{"formula": "NaLa2S3", "sg": "P-3m1", "case": "(0001) surface, another cut", "xc": "r²SCAN", "E_surf [J/m^2]": 0.64}
{"formula": "W3TaLiS8", "sg": "P63/mmc, hexagonal", "xc": "r²SCAN", "volume per atom [A^3/atom]": 18.4}